First-principles data

[r2SCAN+rVV10] initially bare Cu2O(111), after adsorbing 4.8 HCl per nm², removal of one surface atom as H2O(g), 1.24 nm² cell (remark: not checked against measurements; a rebuilt layer, which a real surface needn't reach; an upper bound): minimum removal energy over the sites sampled, any ligands coming from the surface = 0.81 eV
[r2SCAN-D4/SMD//B3LYP-D4 with 12 explicit outer waters] [WO(OH)3(H2O)2](aq) + C6H8O7 ⇌ [WO(C6H6O7)(OH)(H2O)](aq) + 3 H2O, ligand, in any protonation state: citrate (remark: not checked against measurements, and ωB97M-V/SMD's mean absolute error on binding constants is 2.5 log units): logarithm of the equilibrium constant (log_10 K) at 25 °C = 3.4
[PBEsol on HSE06 geometries] w-aluminum nitride, Ca atom occupying an Al lattice site, charge 0, spin 1/2, about Cs symmetry, nucleus: Al with 4 N at 1.87 to 1.90 Å, 4.53 Å from the atom with the most spin, mean of 2 alike (remark: the isotropic part lacks core polarization): isotropic hyperfine parameter a for ²⁷Al = -0.47 MHz, axial part b of the aluminum-27 hyperfine interaction (A∥ = A_iso + 2b) = 1.79 MHz
[HSE06 on r2SCAN geometries] amorphous In-Zn oxide (In:Zn = 2:1), In atom (bonded to 5 O; 3.42 Å from the defect) at interstitial H (charge -1; as H on metal; nearest metals In at 1.9 Å, In at 1.9 Å, In at 2.5 Å, In at 3.1 Å and In at 3.4 Å) (remark: such values missed their lab check, which had only other elements; a learned potential made the glass; the structure isn't a minimum in HSE06; usually not the lowest form at this charge; includes a lasting rearrangement of the glass): ¹¹⁵In C_Q = -136 MHz